DFT results

orthorhombic In₃Zr₂Sc [#65]; MS2 (remark: doubtful: it includes the strain energy of another functional's geometry); formation enthalpy -0.45 eV atom⁻¹
cubic AlCr₄Mo [#216]; PET-OMat-S (machine-learned potential); formation enthalpy -0.05 eV atom⁻¹
trigonal In₃Au₃Ni₃Pd [#156]; PBEsol; formation enthalpy -0.14 eV atom⁻¹
SrEuAu4Sn4 [P4mm]; PBEsol; formation enthalpy -0.59 eV atom⁻¹
orthorhombic PdNb₅ [#65]; SevenNet-0 (machine-learned potential); formation enthalpy -0.11 eV atom⁻¹
monoclinic CrTa₂HfC₄ [#12]; r2SCAN; formation enthalpy -0.65 eV atom⁻¹
monoclinic Zn₂AgCu₃Si₂Te₈ [#5]; r2SCAN; formation enthalpy -0.22 eV atom⁻¹
SnGeBi₄Se₈, sheet; HSE06 (remark: doubtful: it includes the strain energy of another functional's geometry); formation enthalpy -0.32 eV atom⁻¹
monoclinic Nb₂Zr₂B₃ [#12]; SG4 (remark: doubtful: it includes the strain energy of another functional's geometry); formation enthalpy -0.43 eV atom⁻¹
ZrSnS4 [C2/m]; r²SCAN+D3(BJ); formation enthalpy -1.16 eV atom⁻¹
trigonal ZrVCrN₃ [#156]; LDA; formation enthalpy -1.32 eV atom⁻¹
cubic MnAg₂I₆ [#225]; HSE06 (remark: doubtful: it includes the strain energy of another functional's geometry); formation enthalpy -0.11 eV atom⁻¹
In4GaAlP6 [Cm]; PBEsol+D3 (remark: doubtful: it includes the strain energy of another functional's geometry); formation enthalpy -0.29 eV atom⁻¹
La2AlO2 [I4/mmm]; MACE-MPA-0 (machine-learned potential); formation enthalpy -2.40 eV atom⁻¹
Ni3C [R-3c]; rSCAN (remark: doubtful: it includes the strain energy of another functional's geometry); formation enthalpy 0.04 eV atom⁻¹ [expt.: Ni3C (hexagonal, R-3c): formation enthalpy 36 kJ/mol (298 K)]
cubic Co₄N [#221]; LDA; formation enthalpy -0.05 eV atom⁻¹
orthorhombic Pt₂Nb₃W₃ [#25]; LDA; formation enthalpy -0.21 eV atom⁻¹
trigonal VMnInF₆ [#149]; r2SCAN; formation enthalpy -2.78 eV atom⁻¹
Li5PTe [P4/mmm]; HSE06; formation enthalpy -0.86 eV atom⁻¹
monoclinic TaZr₂Te₆ [#12]; PET-OMat-S (machine-learned potential) (remark: doubtful: it includes the strain energy of another functional's geometry); formation enthalpy -0.70 eV atom⁻¹
rhombohedral TmLiS₂ [#166]; PET-OMat-S (machine-learned potential); formation enthalpy -1.87 eV atom⁻¹
tetragonal InZn₈ [#139]; PET-OMat-S (machine-learned potential); formation enthalpy 0.05 eV atom⁻¹
cubic In₇Mg [#225]; r2SCAN; formation enthalpy -0.03 eV atom⁻¹
tetragonal Ga₂NiIr₂CrTi₂ [#115]; PBEsol; formation enthalpy -0.61 eV atom⁻¹
monoclinic GdC₂ [#12]; PET-OMat-S (machine-learned potential); formation enthalpy -0.30 eV atom⁻¹ [expt.: GdC2 (I4/mmm): formation enthalpy -101.2 kJ/mol (298 K, solid-state galvanic cell)]
tetragonal CoW₄Nb₅ [#123]; SevenNet-l3i5 (machine-learned potential); formation enthalpy -0.07 eV atom⁻¹
Ca3Au2Hg2Sb4 [P-3m1]; PBEsol; formation enthalpy -0.60 eV atom⁻¹
orthorhombic Pt₂YB₂ [#70]; MACE-MPA-0 (machine-learned potential) (remark: doubtful: it relaxed to a cell whose proportions differ from the given one's by over 8%); formation enthalpy -0.63 eV atom⁻¹
MoSi3C4 [Fmm2], Aem2 order; PBEsol; formation enthalpy 0.20 eV atom⁻¹
orthorhombic AgY₂Mg [#46]; PBEsol; formation enthalpy -0.11 eV atom⁻¹
monoclinic SnCuAgTe₃ [#11]; PET-OMAD-S (machine-learned potential); formation enthalpy -0.08 eV atom⁻¹
cubic AlAg₇ [#225]; r2SCAN; formation enthalpy -0.02 eV atom⁻¹